DFT results

chalcopyrite CuGaTe2 (space group I-42d), +3% uniaxial strain along [110] by PBEsol => energy relative to the unstrained cell 5.227 meV/atom, uniaxial stress, positive in tension 2.061 GPa